Calculated properties

With r²SCAN, we obtain for Li$_2$Ga$_2$Se$_3$Te in #5 an orientationally averaged effective hole mass (harmonic average) of 0.465 m_e.